Calculated properties

With HISS, we obtain for a Si dangling bond (backed by three O) with added CH3 near the interface of SiO2 on Si0.75Ge0.25(110) strained to Si (4.3 Å into the a-SiO2 from interface 2) (remark: one site in one model; shallow levels aren't counted; a lower structure may be missing) a stable charge across the gap of Si0.75Ge0.25 of 0.00 e.